Computed values

We ran DFT-PBEsol on Zn6S2TeSe3 [P1] (+1.5% uniaxial strain along [001], other dimensions held) (remark: doubtful) and found that its mean electronic relative permittivity is 7.362 and its long-wavelength refractive index (mean over directions) is 2.713. We ran DFT (r2SCAN) on BaPb₂O₃ [No. 71] and found that its volume is 18.9 Å³ per atom. We ran HSEsol+SOC on CaAu₂Ag₂ [No. 139] and found that its calculated band gap is 0.00 eV. When Te₅Se₃O₁₈ [No. 146] is calculated with DFT (LDA), the hole mass (harmonic mean over directions) is 3.302 m_e.